Simulation summary

At the r²SCAN level, EuSiZn [No. 194] shows a net magnetic moment of 2.34 μB/atom.
According to r2SCAN+U, KFe2O4 [C2/m] (remark: the magnetic order is undecided) has a net magnetic moment of 0.86 μB/atom.
At the r2SCAN+U level, CsI3Ni [No. 221] shows a net magnetic moment of 0.00 μB/atom.
At the r²SCAN level, C2Li2Pd [No. 164] shows a net magnetic moment of 0.00 μB/atom.
At the r²SCAN level, AlGdO5Sr2 [No. 46] shows a net magnetic moment of 0.00 μB/atom.
According to r2SCAN+U+rVV10, Br8K2Mn3 [No. 166] (remark: the magnetic order is undecided) has a net magnetic moment of 1.15 μB/atom.
According to r2SCAN+rVV10, Ga2SnSe3 [P3m1] has a net magnetic moment of 0.00 μB/atom.
According to r2SCAN+U, α-CrF4 has a net magnetic moment of 0.00 μB/atom.
At the r²SCAN level, Ge2KRu2 [No. 70] shows a net magnetic moment of 0.00 μB/atom.
At the r²SCAN level, LiN [No. 47] shows a net magnetic moment of 0.00 μB/atom.
At the HSE06+D3 level, Se3SnZr [No. 148] shows a net magnetic moment of 0.00 μB/atom.
At the r²SCAN level, CoFeGeNi [No. 31] shows a net magnetic moment of 0.00 μB/atom.
At the r²SCAN level, O7Tl2U2 [No. 12] shows a net magnetic moment of 0.00 μB/atom.
According to r²SCAN, CeCuGa [No. 62] has a net magnetic moment of 0.00 μB/atom.
At the r²SCAN level, Ca2GeO4 [No. 64] shows a net magnetic moment of 0.00 μB/atom.
At the GGA-PBE level, F4FeNa [No. 147] shows a net magnetic moment of 0.00 μB/atom.
At the r²SCAN level, LaMg2RuO6 [P21] shows a net magnetic moment of 0.00 μB/atom.
According to GGA-PBE, NW [No. 166] has a net magnetic moment of 0.00 μB/atom.
According to r2SCAN+rVV10, Br5Pb2Tl [No. 140] has a net magnetic moment of 0.00 μB/atom.
According to r²SCAN, CsMgO4Ta [No. 82] has a net magnetic moment of 0.00 μB/atom.
According to r²SCAN, K2CuF4 [Cmce] (remark: the magnetic order is undecided) has a net magnetic moment of 0.14 μB/atom.
According to HSE, AsF6NaRb2 [No. 225] has a net magnetic moment of 0.00 μB/atom.
At the r²SCAN level, Na4SnO3 [Cc] shows a net magnetic moment of 0.00 μB/atom.
At the GGA-PBE level, Al3Gd2Zn [No. 194] shows a net magnetic moment of 0.00 μB/atom.